Crystal; Symmetry; System; Functional; Remark; Result
HfVSn2S8; P3m1, #156; -; LDA; -; "density of states N(E) averaged over approximately E_F ± 0.4 eV 0.257 states/eV per atom; DOS spin polarization near E_F 70.99 %; max. atomic spin moment m_s 1.094 μB"
InMnGaCl6; P312, #149; ferromagnetic (0001) sheets with alternating magnetization; r2SCAN; doubtful: it includes the strain energy of another functional's geometry; energy relative to the FM-initialized state 0.12 meV per Mn atom
Hf4MoWPb2; P4/mmm; +3% biaxial strain in the (100) plane; r2SCAN; -; volume 20.9 Å3/atom
Pd3V2S8; P-3m1, #164; -; TASK; -; conduction-band effective mass 0.83 mₑ
L10 FeNi; P4/mmm; at 2 GPa; PBEsol; -; lowest zone-center optical phonon frequency (negative if imaginary) 215.9 cm-1
La5ScP6; C2/m, #12; -; PET-OMAD-S (machine-learned potential); -; volume 25.5 Å3/atom
AsSeI; P-1, #2; fixed AsSI cell; DD-r2SCANH; -; calculated energy gap 1.34 eV
Hf2Pd3Si4; P-3m1; on the lattice of Hf2Ni3Si4; N12; -; "reflectance at 589 nm 46.15 %; n at 589 nm 3.462; extinction coefficient κ (λ = 589 nm) 2.410; n at 193 nm 1.593; extinction coefficient κ (λ = 193 nm) 1.977"
anticotunnite Mg2Si; -; [001] axis strained by +1.6%, remaining dimensions unchanged; PET-OMat-S (machine-learned potential); -; "E(ε) − E(0) 1.824 meV per atom; longitudinal stress in uniaxial tension (+) or compression (−) 1.777 GPa"
Tl2CrFCl3; Immm; -; HSE06; -; "D_calc 5.402 g/cm3; average nearest-neighbor distance 2.568 Å; lattice parameter a 3.978 Å; lattice constant b 5.436 Å; lattice constant c 16.66 Å; ⟨d⟩ from the Cr site to its 2 NNs 1.989 Å"
HfZr3Mo2Si4; Amm2; +1% biaxial strain in the (001) plane; r2SCAN; -; "density of states N(E) averaged over approximately E_F ± 0.2 eV 0.341 states/eV per atom; E(ε) − E(0) 3.537 meV per atom; average in-plane stress (tensile positive) 3.259 GPa"
LiMnAs; P4/nmm; on the lattice of CrMnAs; PBEsol+DMFT; -; calculated energy gap 0.00 eV